## (101) surface of α-cristobalite SiO2 with 4.9 Q³ silanols per nm², reaction B-O-H* + GaMe3 → B-O-GaMe2* + CH4 (next cycle's ligand exchange; following O-H* + BCl3 → O-BCl2* + HCl and then O-BCl2* + H2O → O-BCl(OH)* + HCl and then O-BCl(OH)* + H2O → O-B(OH)2* + HCl; the grafted B is bonded to one O of the surface), 1.63 nm² surface cell
transition-state theory on HSE06-D3(BJ)//r2SCAN+rVV10 with a CCSD(T) cluster correction results
remark: r2SCAN+rVV10 missed its lab check on barriers
log10 of the rate constant of crossing the barrier in s⁻¹ (from the adsorbed state, 300 °C): 3.1
log10 of the rate constant of crossing the barrier in s⁻¹ (from the adsorbed state, 400 °C): 4.6

## otherwise uncovered (10-10) surface of AlN, reaction H2O(g) + H* → OH* + H2(g) (exchange with a surface group; the molecule's H atom bonds to the surface group's H atom, and the rest of the molecule stays on the surface) at a surface Al atom, surface cell area 1.23 nm²
transition-state theory on RPBE//r2SCAN+rVV10 results
remark: not checked against measurements
log10 of the rate constant of crossing the barrier in s⁻¹ (from the adsorbed state, 1100 °C): 11.9
log10 of the rate constant of crossing the barrier in s⁻¹ (from the adsorbed state, 1350 °C): 12.2
log10 of the rate constant of crossing the barrier in s⁻¹ (from the adsorbed state, 1600 °C): 12.4

## Si(100)-(2×1), with one OH and one H on each dimer, and every OH on the same side of the row, reaction O-H* + O-SiH3* → (O)2SiH2* + H2 (later ligand exchange; following O-H* + SiH3(NiPr2) → O-SiH3* + HNiPr2; the grafted Si is bonded to one O of the surface), 1.18 nm² cell
transition-state theory on rev-vdW-DF2//r2SCAN+rVV10 results
remark: r2SCAN+rVV10 missed its lab check on barriers; may be largely strain
log10 of the rate constant of crossing the barrier in s⁻¹ (100 °C): -8.2
log10 of the rate constant of crossing the barrier in s⁻¹ (200 °C): -4.2
log10 of the rate constant of crossing the barrier in s⁻¹ (300 °C): -1.5
log10 of the rate constant of crossing the barrier in s⁻¹ (400 °C): 0.3

## β-Si3N4(0001) with 6.0 NH2 and 6.0 NH per nm², reaction Ta-N-H* + TiCl4 → Ta-N-TiCl3* + HCl (next cycle's ligand exchange; following N-H* + TaCl5 → N-TaCl4* + HCl and then N-TaCl4* + NH3 → N-TaCl3(NH2)* + HCl and then N-TaCl3(NH2)* + NH3 → N-TaCl2(NH2)2* + HCl and then N-TaCl2(NH2)2* + NH3 → N-TaCl(NH2)3* + HCl and then N-TaCl(NH2)3* + NH3 → N-Ta(NH2)4* + HCl; the grafted Ta is bonded to one NH of the surface), 1.50 nm² cell
transition-state theory on rev-vdW-DF2//r2SCAN+rVV10 results
remark: r2SCAN+rVV10 missed its lab check on barriers; a higher saddle may lie on the way; the products lie above the transition state; the saddle covers only a later part of the step
log10 of the rate constant of crossing the barrier in s⁻¹ (from the start of the path, 100 °C): -0.1
log10 of the rate constant of crossing the barrier in s⁻¹ (from the start of the path, 200 °C): 2.8
log10 of the rate constant of crossing the barrier in s⁻¹ (from the start of the path, 300 °C): 4.8
log10 of the rate constant of crossing the barrier in s⁻¹ (from the start of the path, 400 °C): 6.2